At the r²SCAN level, Ba4NaCuO6 (C2/m, #12) shows a mean Na–neighbor distance (4 nearest neighbors) of 2.309 Å and a mean Cu–neighbor distance (4 nearest neighbors) of 1.861 Å.